C10H4F2O2S (space group Pnma), at a pressure of 6 GPa; LDA; average electron effective mass 1.91 m₀
C9H5N (space group P-1); r2SCAN+rVV10 (remark: doubtful); average electron effective mass 2.06 m₀
Al3B4N7 (space group R3m), +0.5% uniaxial strain along [11-20]; r2SCAN (remark: doubtful); average electron effective mass 0.42 m₀
Sn2TiO4 (space group P42/mbc); PBEsol; average electron effective mass 1.22 m₀
Mg2V2O7 (space group P-1), +0.5% uniaxial strain along [010]; HISS (remark: doubtful: the cell isn't fully relaxed); average electron effective mass 4.64 m₀
LaAlTiO5 (space group C2/c), (001) in-plane biaxial strain of +3%; HSE06 (remark: doubtful: two programs disagree under PBEsol); average electron effective mass 1.16 m₀
C2H6N4Se2 (space group P21/c); PBEsol+D3(BJ) (remark: doubtful); average electron effective mass 3.94 m₀
C6H14N8NiO2 (space group P21/c), at a pressure of 8 GPa; r2SCAN+rVV10; average electron effective mass 3.58 m₀
TlTaF6 (space group R-3); LDA (remark: doubtful); average electron effective mass 3.24 m₀
ordered LiMg0.5Cd0.5As (space group P-4m2); sX-LDA; average electron effective mass 0.11 m₀
CS2 (space group P42/mnm); r2SCAN+rVV10 (remark: doubtful); average electron effective mass 1.14 m₀
C4H9NO4Se (space group Pc), at a pressure of 1.5 GPa; HSE06+D3(BJ) (remark: doubtful); average electron effective mass 1.83 m₀
CTe2 (space group Pbcn), (001) in-plane biaxial strain of -1.2%; rVV10 (remark: doubtful); average electron effective mass 0.55 m₀
ordered ZnSe0.125Te0.875 (space group Pmm2); LAK; average electron effective mass 0.15 m₀
MgBe4SSe4 (space group R3m); PBEsol; average electron effective mass 0.37 m₀
C6H18Cl4P2Si (space group P21/c); rVV10 (remark: doubtful); average electron effective mass 2.52 m₀